formula & symmetry & theory & volume [Å³/atom] \\
\hline
InGa₃Hf₆N₆Cl₆ & P3̄ & r2SCAN+rVV10 & 18.6 \\
PbCdSiS₄ & Fdd2 & r2SCAN+rVV10 & 23.6 \\